When the reaction O-H* + Hf(NMe2)4 → O-Hf(NMe2)3* + HNMe2 (Hf(NMe2)4 = tetrakis(dimethylamido)hafnium) at a full inhibitor layer of ethanol (bound by EtOH + OH* → C2H5O* + H2O; 4.5 per nm²), less one molecule per cell, on hydroxylated (-111) surface of monoclinic ZrO2, with 4.5 bridging OH groups per nm² (1.33 nm² slab cell, gas phase at 10 Pa) is calculated with transition-state theory on r²SCAN+rVV10 (remark: not checked against measurements; with estimated vibrations), the E_a(from adsorbed state, 250 °C) in the Arrhenius rate law is 0.09 eV, the base-10 logarithm of the Arrhenius A factor for reaction from the adsorbed precursor state in s⁻¹ at 250 °C is 13.1, the base-10 logarithm of the unimolecular rate constant from the adsorbed state in s⁻¹ at 250 °C is 12.2, the lg(k_rev/s⁻¹), T = 250 °C is 7.2, the E_a for desorption of the gaseous product (Arrhenius, 250 °C) is 0.64 eV and the log10 of the frequency factor for desorption of the gaseous product in s⁻¹ at 250 °C is 19.0.

We ran transition-state theory on optB88-vdW//r²SCAN+rVV10 on the reaction Hf(NMe2)4 → Hf(NMe2)3* + NMe2* (with further changes of bonds; Hf(NMe2)4 = tetrakis(dimethylamido)hafnium) on OH-terminated wurtzite ZnO(0001) with a bridging hydroxyl density of 5.6 nm⁻² (1.08 nm² slab cell, gas phase at 10 Pa) (remark: r2SCAN+rVV10 missed its lab check on sticking probabilities; crowded by its periodic images; includes a rearrangement of the surface; the polar slab has an unscreened field; the saddle may be that of another motion; with estimated vibrations) and found that its E_a(from adsorbed state, 250 °C) in the Arrhenius rate law is 0.34 eV and its base-10 logarithm of the unimolecular rate constant from the adsorbed state in s⁻¹ at 250 °C is 9.1.

We ran transition-state theory on optB88-vdW//r²SCAN+rVV10 on the reaction Hf(MeCp)2Me(OMe) → C14H19HfO* + H* (by C-H scission; Hf(MeCp)2Me(OMe) = methoxo(methyl)bis(methylcyclopentadienyl)hafnium) at a full inhibitor layer of aniline (bound by aniline → C6H6N* + ½ H2; 2.0 per nm²) on bare W(110) (1.48 nm² cell, gas at 10 Pa) (remark: not checked against measurements; with estimated vibrations) and found that its E_a(from adsorbed state, 250 °C) in the Arrhenius rate law is 0.61 eV, its base-10 logarithm of the unimolecular rate constant from the adsorbed state in s⁻¹ at 250 °C is 4.8, its lg(k_rev/s⁻¹), T = 250 °C is 7.1 and its log10 of the reactive sticking probability at 250 °C is -3.5.

When the reaction OH* + BuNH2 → C4H10N* + H2O (BuNH2 = butylamine) on a-HfO2 with an OH site density of 6.7 sites/nm² (1.19 nm² slab cell, gas phase at 10 Pa) is calculated with transition-state theory on rev-vdW-DF2//r²SCAN+rVV10 (remark: this method missed its lab check on sticking probabilities; one patch of a glass that a learned potential made), the E_a(from adsorbed state, 250 °C) in the Arrhenius rate law is 1.10 eV, the base-10 logarithm of the unimolecular rate constant from the adsorbed state in s⁻¹ at 250 °C is 2.2, the lg(k_rev/s⁻¹), T = 250 °C is 11.2 and the log10 of the reactive sticking probability at 250 °C is -6.5.